First-principles data

[TASK on r2SCAN geometries] 3C-SiC (F-43m) at a substitutional In doping level of 4.5×10²⁰/cm³ (0.926% of C sites), periodic array of neutral dopants, at the undoped r2SCAN lattice, no spin-orbit coupling (remark: not checked against measurements): theoretical mean energy of the minority-spin In p level in the gap (above the valence band edge) = 1.62 eV, theoretical bottom of the minority-spin In p level in the gap (above the valence band edge) = 1.56 eV, theoretical top of the minority-spin In p level in the gap (above the valence band edge) = 1.68 eV, filling of the minority-spin In p level in the gap = 67 %, share on In of the minority-spin In p level in the gap = 31 %